## Mn2AgAl (space group P4/mmm), spins ferromagnetic
DFT (LDA) results
cell parameter a: 2.694 Å
unit-cell edge length c: 7.300 Å
volumetric mass density: 7.669 g/cc
mean nearest-neighbor separation: 2.586 Å